Simulation summary

An O atom (in C8H19MoN2O; bonded to H and Mo; accepting an H bond from O) of the adsorbed product of the step O-Mo(NtBu)2(NMe2)* + H2O → O-Mo(NtBu)2(OH)* + HNMe2 (earlier: Mo(NtBu)2(NMe2)2 binds at O-H and loses NMe2 as HNMe2) on α-cristobalite SiO2(101) with 4.9 single silanols per nm² (coverage 0.61 per nm²) was studied in HSE06 ΔSCF on r²SCAN+rVV10 geometries (remark: its lab check passed, but had no case like this; the product may have lower forms), where its core-level O 1s binding energy (from the vacuum level of the adsorbate-free surface, calibrated to one measured line) equals 537.72 eV and its core-level O 1s binding-energy shift (relative to the substrate's own line) equals -0.23 eV.